When F on O's site next to a vacancy of O in HfSiO4 (I41/amd) (charge -2, spin 1/2, about Cs symmetry, nucleus: Si with 4 O at 1.64 to 1.70 Å, 2.74 Å from the atom with the most spin) is calculated with PBEsol on HSE06 geometries (remark: the isotropic part lacks core polarization), the isotropic part of the ²⁹Si hyperfine tensor is 7.07 MHz and the ²⁹Si anisotropic HFCC A_aniso (A∥ = A_iso + 2A_aniso) is 0.57 MHz.
We ran r2SCAN on HSE06 geometries on the Bi–Se complex (Bi_Si–Se_Si) in diamond cubic elemental silicon (charge 0, spin 1/2, about C3v symmetry, nucleus: Si with 4 Si at 2.35 to 2.36 Å, 3.85 Å from the atom with the most spin, mean of 3 alike) (remark: probably depends on the cell's size; the isotropic part lacks core polarization) and found that its isotropic part of the ²⁹Si hyperfine tensor is -12.8 MHz and its ²⁹Si anisotropic HFCC A_aniso (A∥ = A_iso + 2A_aniso) is -0.88 MHz.